hexafluorobutadiene adsorbed on amorphous HfO2 with 6.7 F per nm² (coverage 0.84 × 10¹⁴ cm⁻², molecular state) was studied in r2SCAN+rVV10 (remark: one small patch, and a learned potential made the glass; the surface is metastable, as it has a lower form), where its d_min(F_ads-Hf_surf) equals 2.40 Å, its largest C-F bond length change upon adsorption equals 0.042 Å and its largest Δr(C–C) upon adsorption equals -0.011 Å.